Computed values

1. α2-Ti₃Al(0001) on paraelectric BaAl₂O₄(0001): r2SCAN+rVV10 (remark: this method failed a lab check: work of separation) separation work 2.20 J/m²